Crystal, System, Functional, Remark, Initial-state O 1s chemical shift referenced to the substrate signal [eV]
pristine (001) facet of m-HfO2, "O atom (in HO2; bonded to H and O, and to Hf of the surface; donating an H bond to O) of reacted H2O2 (split into HO2 (on Hf) and H (on O)), at a coverage of 0.95/nm²", r²SCAN ΔSCF on r²SCAN+rVV10 geometries, "its lab check passed, but had no case like this; the surface is metastable, as it has a lower form; other products may be lower", 2.39